Calculated properties

crystal	system	method	remark	electron affinity (EA) [eV]
CuB2C8N8	P substituting for N (site 1 of 3) in a sheet, 1 in 8	optPBE-vdW	doubtful	6.17